DFT results

platinum nickel germanide PtNi$_7$Ge$_8$ in Cm, Co-on-Ni substitution (site 4 of 5), 1-in-14 replacement; r2SCAN; near-Fermi-level density of states (DOS, window half-width ≈ 0.4 eV): 0.306 states/eV per atom
TaCuAl6 in P4/mmm, neutral Al vacancy (next to 8 Al, 2 Cu and 2 Ta), 32-atom cell; r2SCAN; near-Fermi-level density of states (DOS, window half-width ≈ 0.4 eV): 0.446 states/eV per atom
W$_2$Nb$_2$S$_5$Se$_3$ in P1; vdW-DF; near-Fermi-level density of states (DOS, window half-width ≈ 0.4 eV): 0.384 states/eV per atom
La2TiIr3Si4 in P-4m2, neutral H interstitial, 30-atom cell; PBEsol; near-Fermi-level density of states (DOS, window half-width ≈ 0.4 eV): 0.614 states/eV per atom
Mo3B2 in P4/mbm, Cu substituting for Mo (12-fold site), 1 in 18; r2SCAN; near-Fermi-level density of states (DOS, window half-width ≈ 0.4 eV): 0.454 states/eV per atom
intermetallic Ti$_2$TaAl$_9$ in P$\bar{1}$, Cd-on-Al substitution (site 3 of 4), 1-in-18 replacement; HSE06; near-Fermi-level density of states (DOS, window half-width ≈ 0.4 eV): 0.301 states/eV per atom
intermetallic Y$_{10}$In$_3$Sn$_3$ in P$\bar{6}$2m, Zn-on-Sn substitution, 1-in-6 replacement; r2SCAN; near-Fermi-level density of states (DOS, window half-width ≈ 0.4 eV): 0.789 states/eV per atom
PuGa3 in R-3m, Sn substituting for Ga (site 2 of 2), 1 in 24; PBEsol; near-Fermi-level density of states (DOS, window half-width ≈ 0.4 eV): 1.257 states/eV per atom; total spin moment per cell: 0.055 Bohr magnetons; largest on-site spin moment: 4.889 Bohr magnetons
iridium nickel silicide Ir$_3$NiSi$_2$ in P$\bar{4}$m2, Ge-on-Si substitution, 1-in-8 replacement; SCAN+rVV10; near-Fermi-level density of states (DOS, window half-width ≈ 0.4 eV): 0.599 states/eV per atom
Nb$_2$Zr$_4$C$_3$N$_3$ in C2/m, neutral Nb monovacancy, supercell of 36 atoms; r2SCAN; near-Fermi-level density of states (DOS, window half-width ≈ 0.4 eV): 0.203 states/eV per atom
vanadium molybdenum niobium selenide VMo$_2$NbSe$_8$ in P$\bar{6}$m2, neutral Mo monovacancy, supercell of 36 atoms; rVV10; near-Fermi-level density of states (DOS, window half-width ≈ 0.4 eV): 0.597 states/eV per atom; spin polarisation near the Fermi level: -4.45 %; total spin moment per cell: 4.158 Bohr magnetons; largest on-site spin moment: 0.930 Bohr magnetons
Ru4Ir4Co in I4/mmm; r2SCAN; near-Fermi-level density of states (DOS, window half-width ≈ 0.4 eV): 0.951 states/eV per atom
lanthanum gallium antimonide La$_2$GaSb$_4$ in P$\bar{4}$m2; optB88-vdW; near-Fermi-level density of states (DOS, window half-width ≈ 0.4 eV): 0.330 states/eV per atom
Fr2VBr6 in Fm-3m, In substituting for V, 1 in 4; rMS-RPBEl (remark: doubtful: the cells may be in different spin or electronic states, so their differences needn't come from the stated change); near-Fermi-level density of states (DOS, window half-width ≈ 0.4 eV): 0.511 states/eV per atom; spin polarisation near the Fermi level: 30.47 %
Ni8InSn2 in Immm; PBEsol; near-Fermi-level density of states (DOS, window half-width ≈ 0.4 eV): 0.954 states/eV per atom; G$_H$: 52.56 GPa; VRH Young's modulus: 142.7 GPa; Poisson's ratio from the Hill-averaged bulk and shear moduli: 0.357; v$_L$ (polycrystal): 5.030 km s⁻¹; v$_t$ (polycrystal): 2.370 km s⁻¹
AlB2-type YB2 in P6/mmm, Pb substituting for Y, 1 in 8; HSE06; near-Fermi-level density of states (DOS, window half-width ≈ 0.4 eV): 0.259 states/eV per atom
niobium sulfide NbS in P3m1, Zn-on-Nb substitution, 1-in-18 replacement; HSE06; near-Fermi-level density of states (DOS, window half-width ≈ 0.4 eV): 0.507 states/eV per atom
chromium carbide Cr$_3$C$_2$ in Cmcm, Sb-on-Cr substitution (site 1 of 2), 1-in-18 replacement; r2SCAN; near-Fermi-level density of states (DOS, window half-width ≈ 0.4 eV): 0.749 states/eV per atom
MnSiGe in Fmm2; r2SCAN; near-Fermi-level density of states (DOS, window half-width ≈ 0.4 eV): 0.265 states/eV per atom; spin polarisation near the Fermi level: 53.44 %; largest on-site spin moment: 1.234 Bohr magnetons; orbital part of the moment on the most strongly magnetic element: 0.004 Bohr magnetons; mixing energy relative to MnSi$_2$ and MnGe$_2$ in the I4/mmm structure: 78.76 meV/atom
sodium mercury fluoride Na$_3$HgF$_6$ in R3, Au-on-Hg substitution, 1-in-4 replacement; HSE06 (remark: doubtful: the average over energy may be far from the value at the Fermi level itself, and can even change the other way); near-Fermi-level density of states (DOS, window half-width ≈ 0.4 eV): 0.335 states/eV per atom
Ti$_3$S$_5$Te in P3m1, Sb-on-Te substitution, 1-in-4 replacement; r2SCAN; near-Fermi-level density of states (DOS, window half-width ≈ 0.4 eV): 0.347 states/eV per atom
Ti3Pd5 in P4/mmm, Cd substituting for Pd (next to 5 Pd and 5 Ti), 10% Cd; HSE06; near-Fermi-level density of states (DOS, window half-width ≈ 0.4 eV): 0.459 states/eV per atom
intermetallic ZrAuInSn in Pmmm, neutral In monovacancy, supercell of 32 atoms; r²SCAN+SOC; near-Fermi-level density of states (DOS, window half-width ≈ 0.4 eV): 0.396 states/eV per atom
Ca2Zn3Ga4Sn in C222, In substituting for Zn (8-fold site), 1 in 9; HISS; near-Fermi-level density of states (DOS, window half-width ≈ 0.4 eV): 0.186 states/eV per atom
intermetallic Ti$_2$Ru$_3$Ni$_2$Al$_3$ in P4mm, Pd-on-Ni substitution (next to 4 Al, 4 Ni, 2 Ru and 4 Ti), 1-in-8 replacement; r2SCAN; near-Fermi-level density of states (DOS, window half-width ≈ 0.4 eV): 0.360 states/eV per atom
intermetallic Ti$_3$Nb$_3$Ir$_2$ in Pmm2; BEEF-vdW; near-Fermi-level density of states (DOS, window half-width ≈ 0.4 eV): 0.916 states/eV per atom
La$_4$SbAs$_2$Te in P2/m; HSE12; near-Fermi-level density of states (DOS, window half-width ≈ 0.4 eV): 0.245 states/eV per atom
intermetallic NbPd$_9$Ag$_2$ in P4/mmm; HISS; near-Fermi-level density of states (DOS, window half-width ≈ 0.4 eV): 0.434 states/eV per atom
intermetallic TaPt$_2$ in I4/mmm, Co-on-Pt substitution, 1-in-18 replacement; SOGGA11; near-Fermi-level density of states (DOS, window half-width ≈ 0.4 eV): 0.366 states/eV per atom
ZnW2Cu12 in C2/m; r2SCAN; near-Fermi-level density of states (DOS, window half-width ≈ 0.4 eV): 0.406 states/eV per atom; mixing energy relative to WCu$_4$ and ZnCu$_4$ in the R$\bar{3}$m structure: 6.084 meV/atom
yttrium iron zinc carbide Y$_2$FeZnC in P4/mmm; r²SCAN+rVV10; near-Fermi-level density of states (DOS, window half-width ≈ 0.4 eV): 0.436 states/eV per atom
zirconium titanium vanadium silicide ZrTiV$_2$Si$_8$ in P1, neutral Si monovacancy (next to 6 Si, 2 Ti, 2 V and 2 Zr), supercell of 36 atoms; PBEsol; near-Fermi-level density of states (DOS, window half-width ≈ 0.4 eV): 0.434 states/eV per atom